Simulation summary

formula; symmetry; case; theory; remark; result
bare, unpassivated (101) surface of the anatase polymorph of TiO2; -; N atom (bonded to 2 H and N, and to Ti of the surface) of intact adsorbed N2H4, adsorbed at an areal density of 0.86/nm²; r²SCAN on r²SCAN+rVV10 geometries; -; "Bader charge of N (ground state) -0.84 e; Bader charge of N (with the core hole, counting its charge) -0.99 e; adsorbate's gain of Bader electrons with the core hole (which overstates the charge transfer) 0.20"
alpha-quartz SiO2; P3221; S on O's site next to interstitial Na, charge 0, spin 1/2, about C1 symmetry, nucleus: O with 2 Si at 1.59 to 1.69 Å, 1.69 Å from the atom with the most spin; PBEsol on HSE06 geometries; -; "isotropic ¹⁷O hyperfine coupling a -153 MHz; axial ¹⁷O hyperfine coupling b (A∥ = a + 2b) -11.2 MHz; quadrupole coupling eQVzz/h of ¹⁷O -4.78 MHz; net spin on the atom (in its Voronoi cell) 0.091 electrons"
clean W(110); -; "C atom (in CO; bonded to O, and to 4 W of the surface) of the adsorbed product of the step W(CO)5* → W(CO)4* + CO* (earlier: W(CO)6 dissociates at its bond to CO), adsorbed at an areal density of 0.88/nm²"; r²SCAN+rVV10; the product may have lower forms; "bond length C-O 1.25 Å; shortest bond length C-W (to the surface) 1.98 Å; longest bond length C-W (to the surface) 2.75 Å; height above the adsorbate-free surface's top heavy atom 1.5 Å"
clean AlSb (110); -; "reaction H2S(g) → SH* + H* (dissociative adsorption; SH goes to the Al atom and H to the Sb atom) at two bonded surface atoms (bare Al and bare Sb), surface cell area 1.61 nm²"; rev-vdW-DF2//r²SCAN+rVV10; r2SCAN+rVV10 missed its lab check on barriers; "activation barrier (from the adsorbed state) 0.80 eV; transition-state energy (relative to the separated reactants) -0.09 eV; reverse barrier 0.64 eV"
individual Rh atom on the (100) surface of Pd; -; -; transition-state theory on RPBE with PBEsol's prefactor; "the same calculation in r2SCAN+rVV10 missed its lab check on barriers; the slab's magnetism may be an artefact; the prefactor is assumed, and may be tenfold off"; "rate per path of exchange with a surface atom (25 °C) 140 s⁻¹; rate per path of exchange with a surface atom (100 °C) 17000 s⁻¹; rate per path of exchange with a surface atom (250 °C) 4e+06 s⁻¹; rate per path of exchange with a surface atom (400 °C) 8.3e+07 s⁻¹"
gas-phase dissociation La(OH)(OEt)2⁻ → La(OEt)2 + OH⁻; -; -; ωB97M-V//ωB97X-D3(BJ); not checked against measurements; dissociation energy at 0 K 3.82 eV
single Cu adatom on Ta(110) with Bi in a quarter of its top layer; -; -; PBEsol; "the same calculation in r2SCAN+rVV10 missed its lab check on metal adatoms; the adatom is metastable, as it's lower once it enters or rearranges the surface; probably depends on the cell's size; the added element's arrangement is assumed"; adsorption energy from the free atom (negative if bound) -3.647 eV
Si dangling bond (backed by two O and one Si) with Al in place of the Si near the interface of SiO2 on Si(001) (model 2); -; 0.9 Å from interface 1 on the amorphous SiO2 side; HISS; "one site in one model; one charge is only metastable; the defect moves or rebonds away from this site; the carrier is trapped on other atoms nearby; the same calculation in HSE06 missed its lab check"; transition level above valence band of Si (-1/-2) 1.77 eV
WC; P-6m2; WC-type structure, in tension along [2-1-13], other stresses relaxed; PBEsol; "not checked against measurements; in r2SCAN an instability sets in before the peak"; engineering tensile strain at the peak stress 17.5 %
SiC; F-43m, No. 216; B_Si substitutional defect at a 30° Shockley partial with Si core, Burgers vector 1/6⟨112⟩, line along ⟨110⟩, glide plane (111), core structure: glide set, with its core atoms paired along the line, one defect per 12.3 Å of line; r2SCAN; -; "distance from B to its nearest atom (in the bulk, charge -1) 1.77 Å; Löwdin charge of B (in the bulk, charge -1) 0.10 e"
α-Al2O3; R-3c, No. 167; lead replacing aluminum, charge 0, spin 1/2, about C3 symmetry, nucleus: Al with 6 O at 1.83 to 2.01 Å, 3.37 Å from the atom with the most spin, mean of 3 alike; r²SCAN on HSE06 geometries; -; "quadrupole coupling eQVzz/h of ²⁷Al -5.96 MHz; net spin on the atom (in its Voronoi cell) -0.001 electrons"
an O vacancy near the interface of Al2O3 on In-terminated InP(001); -; 5.8 Å into the amorphous Al2O3 from interface 1, the upper cation-terminated (001) face of InP against Al2O3, at a site bonded to 3 Al, Fermi level at the VBM of InP, against O2 molecules; HISS; "one site in one model; a nearby site is lower; a lower state of another sort isn't counted; not converged with the cell's size; a lower structure may be missing; not checked against measurements"; formation energy (charge +2) 1.93 eV
clean InN (10-10); -; reaction InCH3(g) → InCH3* (adsorption of a growth species), surface cell area 1.61 nm²; RPBE//r²SCAN+rVV10; not checked against measurements; adsorption energy (negative if bound) -1.74 eV
manganese diffusing along a symmetric Σ3 (111)[1-10] tilt grain boundary in BCC molybdenum; -; -; RPBE; the same calculation in r2SCAN missed its lab check; "energy of the substitutional Mn above the most stable state of Mn there 0.00 eV; energy of the pair of substitutional Mn and a vacancy on Mo sites above the most stable state of Mn there 0.82 eV; energy of the Mn interstitial or interstitialcy above the most stable state of Mn there 0.07 eV"
MoSi2 (molybdenum silicide); I4/mmm, No. 139; indium in an interstitial position; PBEsol on r²SCAN geometries; "not checked against measurements; may not be converged with the cell's size; a lower, disordered structure isn't counted; it pushes an atom of Si off its site"; solution energy (against bulk In) 7.24 eV
an O vacancy with added H near the interface of monoclinic HfO2(001) on amorphous SiO2; -; 0.8 Å into the monoclinic HfO2 from interface 2; HSE06; "one site in one model; includes a wider rearrangement of the stack; not checked against measurements"; "binding energy (positive if bound) relative to a free H atom (charge -1 before and after) 3.44 eV; binding energy (positive if bound) relative to a free H atom (Fermi level at the CBM of monoclinic HfO2) 3.44 eV"